DFT results

The (110) surface of Mg3CdTe4 [I-42m] (atoms: as cut, against: water) was studied in HSE06, as a correction to r2SCAN+rVV10, where its ionisation energy by HSE06 equals 5.43 eV and its electron affinity by HSE06 equals 2.42 eV.